Simulation summary

[ωB97M-V/C-PCM//B3LYP-D4] aqueous SiF3-H + H2O reaction (Si-H cleavage), associative pathway in pure water, 3 extra explicit H2O (remark: this method missed its lab check; no saddle was found, so a constrained structure stands in for it; in ωB97M-V/SMD it lies below a neighboring minimum, so is no barrier from that side): Gibbs energy of the first transition state relative to the separated reactants (Si-O forms, 25 °C) = 26.4 kJ/mol
[ωB97M-V//PBE0-D3(BJ)] gaseous NbCl3: energy of the broken-symmetry singlet relative to the triplet = 16.1 kJ/mol
[RPBE + dilute-defect thermodynamics] Ta2Si (ditantalum silicide) (space group I4/mcm, tetragonal), Si self-interstitial (remark: not checked against measurements; a host atom left its site as it relaxed): effective formation energy at low temperature (stoichiometric crystal) = 5.03 eV
[r2SCAN+rVV10//rev-vdW-DF2] CH3CH2C(O)CHCCHC on Ir(211) (remark: the same calculation in rev-vdW-DF2 missed its lab check): formation energy (against CH4(g), H2O(g) and H2(g)) = 6.09 eV
[rev-vdW-DF2] CHNC(CH3)NCH adsorbed on Al/Co-terminated CoAl(110): net Bader charge on the adsorbate = -1.71 e, work function change on adsorption (one adsorbate per 0.91 nm²) = -1.15 eV, highest harmonic wavenumber of the adsorbate = 3032 cm-1
[HSE06-D3(BJ)//r2SCAN+rVV10] amorphous Al2O3 with 7.2 OH/nm², reaction [C2H3O2]* + Ru(tmm)(CO)3 → [C2H3O2]Ru(tmm)(CO)2* + CO (Ru(tmm)(CO)3 = tricarbonyl(trimethylenemethane)ruthenium) at a full inhibitor layer of acetic acid (bound by AcOH + OH* → C2H3O2* + H2O; 5.4 per nm²), 1.11 nm² of surface per supercell (remark: not checked against measurements; an unconfirmed saddle; one patch of a glass that a learned potential made; the reference layer relaxed to a lower form; the slab has a lower form): transition-state energy (relative to the separated reactants) = 1.29 eV, activation barrier (from the adsorbed state) = 1.80 eV
[ωB97M-V//ωB97X-D3(BJ)] gaseous SBr⁺, triplet, cation of: sulfur monobromide (remark: the singlet is spin-contaminated, so the true gap is probably about twice this): electronic energy of the singlet relative to the triplet = 0.33 eV
[LAK on r2SCAN geometries] am-In2O3, O atom (bonded to 3 In at 2.12 to 2.17 Å), defect-free, melt-quenched sample 3 (remark: such values missed their lab check; a learned potential made the glass): quadrupole coupling C_Q of ¹⁷O = 3.74 MHz
[PBEsol on rescaled r2SCAN geometries] Mo (molybdenum) (space group Im-3m, cubic), vacancy-trapped bromine, Br at a site neighboring 14 Mo (remark: not checked against measurements; the small cell strains the interstitial, raising its energy): binding energy of interstitial Br to the vacancy (positive if they attract, without zero-point energy) = 8.33 eV, binding energy of interstitial Br to the vacancy (positive if they attract, with zero-point energy from r2SCAN) = 8.37 eV
[HSE06] 4H-silicon carbide (space group P6_3mc, hexagonal), P atom occupying a Si lattice site neighboring a H interstitial, at the h site of Si, total magnetic moment 1 μ_B for q = +1 and 0 μ_B for q = 0, metastable configuration for q = +1 (remark: one charge is never the lowest (negative U); such barriers missed their lab check, and real ones can be far lower): classical capture barrier from the configuration-coordinate curves (electron capture at charge +1) = 1.69 eV, Marcus capture barrier (electron capture at charge +1) = 0.90 eV, classical capture barrier from the configuration-coordinate curves (hole capture at charge 0) = 0.00 eV, Marcus capture barrier (hole capture at charge 0) = 0.00 eV
[HSE06] 2H-WS2 (space group P63/mmc), Rh on W's site (remark: a charge may not be stable): highest stable charge = 1 e
[CCSD(T)//ωB97X-D3(BJ)] the gas-phase dissociative electron attachment e⁻ + GeH(OH)2 → Ge(OH)2 + H⁻ (remark: not checked against measurements): thermochemical threshold energy at 0 K = 0.34 eV
[scalar-relativistic CCSD(T)] neutral Ti atom interacting with a neutral Zn atom in vacuum, state: lowest found, energy reference: free atoms (remark: not checked against measurements): interaction energy (1.1 Å apart) = 56.75 eV, interaction energy (1.2 Å apart) = 37.54 eV, interaction energy (1.3 Å apart) = 25.44 eV, interaction energy (1.4 Å apart) = 17.47 eV, interaction energy (1.5 Å apart) = 12.17 eV, interaction energy (1.6 Å apart) = 8.575 eV
[transition-state theory on r2SCAN+rVV10] clean Cu(111), reaction MoCl5 → MoCl4* + Cl* at a full inhibitor layer of acetic acid (bound by AcOH → C2H3O2* + ½ H2; 6.7 per nm²), 10 Pa gas pressure, 1.48 nm² cell (remark: not checked against measurements; the adsorbed precursor is ionized, so this holds only at about one per cell; the inhibitors move aside, over an unknown barrier; the product can fall back, so it assumes a further step that takes 1 s; with estimated vibrations): log10 of the net rate per site in s⁻¹, ignoring competing reactions (250 °C) = -0.8, log10 of the net rate per site in s⁻¹, ignoring competing reactions (400 °C) = -3.5, log10 of the net rate per site in s⁻¹, ignoring competing reactions (550 °C) = -5.3
[rev-vdW-DF2] NH2NH adsorbed on the Rh(111) surface precovered with 7.9 × 10^14 NH/cm², slab area 1.01 × 10⁻¹⁴ cm² per cell: shortest bond from adsorbate N to surface Rh = 2.07 Å, longest N-H bond length within the adsorbate = 1.03 Å, N-N bond length within the adsorbate = 1.45 Å
[r2SCAN] Ge (Fd-3m) with In on 1.85% of the Ge sites (8.1×10²⁰ cm⁻³), periodic array of neutral dopants, at the undoped r2SCAN lattice, no spin-orbit coupling, conduction band edge taken at L (remark: not checked against measurements): energy of the conduction valley at Γ relative to the band edge (undoped host) = -0.062 eV, change on doping in the energy of the conduction valley at Γ relative to the band edge = 0.002 eV, energy of the conduction valley at 0.81 of the way from Γ to X relative to the band edge (undoped host) = 0.346 eV, change on doping in the energy of the conduction valley at 0.81 of the way from Γ to X relative to the band edge = -0.015 eV
[rev-vdW-DF2] dissociation of adsorbed SiICH3 into adsorbed CH3 and SiI on the Si-terminated C54 TiSi2(111) surface: C-Si distance in the transition state (breaking bond) = 2.40 Å, magnitude of the transition state's imaginary frequency (rigid slab) = 251 cm-1, net Bader charge on the adsorbate in the transition state = -0.56 e, zero-point correction to the forward barrier = -0.05 eV
[r2SCAN] low quartz (silica), Se atom occupying an O lattice site, lowest-energy configuration for each charge state (remark: the supercell may bias an open shell's anisotropy; not checked against measurements): slope of the formation energy with tensile biaxial strain in the (001) plane (charge +1, Fermi level at the valence band top) = -83 meV/%, slope of the formation energy with tensile strain under uniaxial stress along [100] (charge +1, Fermi level at the valence band top, minimum over orientations) = -72 meV/%, slope of the formation energy with tensile strain under uniaxial stress along [100] (charge +1, Fermi level at the valence band top, maximum over orientations) = -15 meV/%
[r2SCAN] V_O–N complex (2 N in place of 2 O next to the vacancy) near the a-SiO2/a-InGaZnO4 interface in model 2, 2.3 Å into the a-InGaZnO4 from interface 1 (remark: one site in one model; the defect moves or rebonds away from this site; an unsure charge correction; a lower structure may be missing; a nearby site is lower; a lower state of another sort isn't counted; includes a wider rearrangement of the stack; its depth differs with its charge; not checked against measurements): passivation reaction energy (negative if exothermic) exchanging atoms with N2 molecules and O2 molecules (Fermi level at mid-gap of amorphous InGaZnO4) = 6.56 eV
[optB88-vdW//r2SCAN+rVV10] amorphous Si3N4 with surface densities of 4.3 NH2 and 4.3 NH per nm², inhibitor layer of CF3COOH (bound by CF3COOH + NH2* → C2O2F3* + NH3), 1.16 nm² of surface per supercell (remark: r2SCAN+rVV10 missed its lab check on layers' densities and losses; one patch of a glass that a learned potential made; the slab has a lower form): reaction energy per added molecule (from 0 to 0.9 per nm²) = -1.02 eV, reaction energy per added molecule (from 0.9 to 1.7 per nm²) = -0.74 eV, reaction energy per added molecule (from 1.7 to 2.6 per nm²) = -0.64 eV, reaction energy per added molecule (from 2.6 to 3.4 per nm²) = -0.42 eV, reaction energy per added molecule (from 3.4 to 4.3 per nm²) = -0.27 eV
[RPBE ΔSCF on r2SCAN+rVV10 geometries] Ru(0001), with a quarter layer of O in hcp hollows (2×2), F atom (bonded to N; one of 3 alike) of intact adsorbed NF3, coverage 0.99 per nm² (remark: its lab check passed, but had no case like this; at best metastable, as a reacted form is lower): core-level F 1s binding energy (from the Fermi level, calibrated to one measured line) = 686.08 eV
[HSE06 on r2SCAN geometries] β-Ga2O3 (C2/m) with W on 8.33% of the Ga sites (3.2×10²¹ cm⁻³), periodic array of neutral dopants, site beside 6 O, at the undoped r2SCAN lattice, site symmetry m, no spin-orbit coupling (remark: not checked against measurements): theoretical mean energy of the second-lowest majority-spin impurity band in the gap (above the valence band edge) = 3.75 eV, theoretical bottom of the second-lowest majority-spin impurity band in the gap (above the valence band edge) = 3.62 eV, theoretical top of the second-lowest majority-spin impurity band in the gap (above the valence band edge) = 3.84 eV, filling of the second-lowest majority-spin impurity band in the gap = 100 %, share on W of the second-lowest majority-spin impurity band in the gap = 79 %, share on W's neighbors of the second-lowest majority-spin impurity band in the gap = 14 %
[r2SCAN ΔSCF on HSE06 geometries] HfO2 on In-terminated InAs(001), Hf atom (bonded to 7 O at 2.07 to 2.23 Å; 3.7 Å into the amorphous HfO2 from the interface) in a stack (remark: atoms' shifts narrowly missed their lab check; one small model of the interface; the frozen core made Hf's shifts 21% too large in test molecules): core-level Hf 4f binding-energy shift (relative to the mean line inside the amorphous HfO2) = 0.43 eV
[ωB97X-D3(BJ)] gaseous Ru(Me-amd)(CO)⁻, triplet, anion of: carbonyl(N,N'-dimethylacetamidinato)ruthenium: Hirshfeld charge on the Ru atom = -0.02 e, Hirshfeld charge on the N,N'-dimethylacetamidinato ligand = -0.49 e, Hirshfeld charge on the carbonyl ligand = -0.48 e, Hirshfeld spin population on the Ru atom = 1.85, Hirshfeld spin population on the N,N'-dimethylacetamidinato ligand = 0.13, Hirshfeld spin population on the carbonyl ligand = 0.02
[HSE06] wurtzite aluminum nitride (space group P6_3mc, hexagonal), C atom occupying a N lattice site neighboring an Al vacancy, charge -1, spin 1/2, about Cs symmetry, nucleus: N with 4 Al at 1.88 to 1.90 Å, 2.91 Å from the atom with the most spin, mean of 2 alike (remark: this charge is never the stable one): isotropic ¹⁴N hyperfine coupling a = 3.42 MHz, axial ¹⁴N hyperfine coupling b (A∥ = a + 2b) = 2.12 MHz, quadrupole coupling eQVzz/h of ¹⁴N = -0.05 MHz, net spin on the atom (in its Voronoi cell) = 0.035 electrons, net s spin on the atom (in its PAW sphere) = 0.002 electrons, net p spin on the atom (in its PAW sphere) = 0.026 electrons
[r2SCAN+rVV10//rev-vdW-DF2] CH3CHCH2* on N/Ti-terminated TiN(100) (remark: the same calculation in rev-vdW-DF2 missed its lab check on binding energies): harmonic free energy of adsorption at 10 Pa (200 °C) = 0.56 eV, harmonic free energy of adsorption at 10 Pa (300 °C) = 0.80 eV, harmonic free energy of adsorption at 10 Pa (400 °C) = 1.04 eV
[DD-RSH-CAM] B-niobium pentoxide (space group C2/c, monoclinic), Mo atom occupying a Nb lattice site (remark: less sure for a partly filled d or f shell; a charge may not be stable): transition level above valence band (0/-1) = 3.86 eV, transition level below conduction band (0/-1) = 1.11 eV, transition level above valence band (-1/-2) = 3.86 eV, transition level below conduction band (-1/-2) = 1.10 eV
[ωB97M-V//PBE0-D3(BJ)] gas-phase reaction Mo(CO)5(PMe3) → Mo(CO)5 + PMe3 (remark: this method missed its lab check): bond dissociation enthalpy at 298 K = 188.3 kJ/mol, Gibbs energy of reaction at 298 K and 1 bar = 143 kJ/mol, Gibbs energy of reaction at 500 K and 1 bar = 109 kJ/mol, Gibbs energy of reaction at 700 K and 1 bar = 76 kJ/mol
[ωB97X-D3(BJ)] gaseous GaCl(NH2)⁻, singlet, anion of: amidochlorogallium: Hirshfeld charge on the Ga atom = -0.14 e, Hirshfeld charge on the Cl atom = -0.50 e, Hirshfeld charge on the amido ligand = -0.36 e
[ωB97M-V/C-PCM//B3LYP-D4] aqueous YCl2(H2O)-OY(OH)2(H2O) + OH⁻ reaction (Y–O cleavage, Y2O3 cluster model), reactants plus 3 explicit H2O, etchant conc. 1 M, hydrolysis route (remark: this method missed its lab check; rough, as its top isn't a saddle; the metal has fewer neighbors than in many solids, so may react far more easily than its film; the metal may hold too few waters; ωB97M-V's barriers on metals are below measured ones; forms with a further bridge, which can be much lower, were left out): Gibbs energy barrier at 25 °C (largest rise from the reactants or any minimum reached first) = 79.7 kJ/mol, log10 of the Eyring rate per bond in s⁻¹ (25 °C, 1 mol/L of etchant) = -1.2
[ωB97X-D3(BJ)] gaseous Al(N(CH3)2)2(CH3): dipole moment = 0.17 D
[PBEsol ΔSCF on HSE06 geometries] SiO2/Si(001) (model 4), O atom (bonded to 2 Si at 1.57 to 1.81 Å with an angle of 153°; 0.0 Å from the defect's centre; 3.1 Å into the amorphous SiO2 from the interface) at an O dangling bond (backed by one Si) (charge -1; 3.1 Å into the amorphous SiO2 from the interface) in a stack (remark: atoms' shifts narrowly missed their lab check; one small model of the interface): core-level O 1s binding-energy shift (relative to the mean line inside the amorphous SiO2 without the defect) = -2.38 eV, initial-state part of the O 1s shift (relative to the mean line inside the amorphous SiO2 without the defect) = -1.90 eV, final-state (screening) part of the O 1s shift (relative to the mean line inside the amorphous SiO2 without the defect) = -0.48 eV